Computed values

| Compound | Symmetry | System | observed | Theory | Remark | Result |
|---|---|---|---|---|---|---|
| C | Fd-3m | Na in an interstitial position (Na(i)) | - | r2SCAN with HSE06 band edges | further charges may be stable | zero-phonon line (ZPL) for hole capture at q = 0 3.81 eV; structural relaxation energy after a defect of charge 0 captures a hole 1.16 eV; mean phonon energy of the q → q + 1 hole-capture transition with q = 0 61 meV; Huang–Rhys factor (lower bound) for hole capture in the 0 charge state 19.0; crossing-point barrier for nonradiative multiphonon hole capture by the center in charge state 0 1.52 eV; emission peak energy for radiative hole capture in charge state 0 2.65 eV |
| GaAs | - | Zn-Ga pair (Zn(Ga)–Ga(As)) | - | hybrid DFT (HSE06) | - | E_bind for EF at the VBM (energy cost of separating the pair) 0.82 eV; E_bind for EF at midgap (energy cost of separating the pair) 0.38 eV; E_bind for EF at the CBM (energy cost of separating the pair) -0.86 eV; E_bind for neutral pair from neutral constituents (energy cost of separating the pair) 0.93 eV |
| CaF2 | Pnma | (001) surface, ending in F over Ca, from the bulk band edges | CaF2 (Fm-3m): ionisation energy = 11.96 eV (printed as work function, counted from valence band top) | DFT (r2SCAN) | - | E_vac − E_VBM 8.04 eV |
| hexagonal BN | - | H-vacancy pair (H(i)–V(B)) | - | DFT (r2SCAN) | v_B can rearrange into a lower defect | E_bind for V(B)⁻ + H(i)⁺ -> (V(B)–H(i))⁰ (energy cost of separating the pair) 3.38 eV; E_bind for V(B)⁻ + H(i)⁰ -> (V(B)–H(i))⁻ (energy cost of separating the pair) 5.14 eV; E_bind for V(B)⁻ + H(i)⁻ -> (V(B)–H(i))²⁻ (energy cost of separating the pair) 3.94 eV |